First-principles data

Compound	Symmetry	Case	Method	Calculated bandgap [eV]	lab value
C24H28N2O4	C2/c, #15	-	HSE06+D3(BJ)	2.41	-
GaHgCl4	P-1, #2	pressurized to 4 GPa	TASK	3.60	-
Cd2HgS2Se	I4mm, #107	-	HSE	0.00	-
SC16 gallium monoarsenide	-	uniaxial [110] strain of +2%, laterally clamped	HISS	0.24	unstrained GaAs (phase not stated): band gap = 1.4 eV (cesiated surface)
Li2SiWO6	R3, #146	-	revTPSS	3.07	-
ordered Fr2KI0.5Cl2.5	P-3m1, #164	-	HSEsol	4.28	-
GeS2	I-42d	+3% uniaxial strain along [001], other dimensions held	HSE	3.81	unstrained GeS2 (phase not stated): band gap = 3.4 eV
ordered Pb3Mg2Se2Te0.5S2.5	Pm, #6	-	HSE	0.92	-